Calculated properties

[AM05] MgCu2 Laves phase, neutral magnesium vacancy, 24-atom host supercell: density of states within about 0.4 eV of the Fermi energy = 0.353 states/eV per atom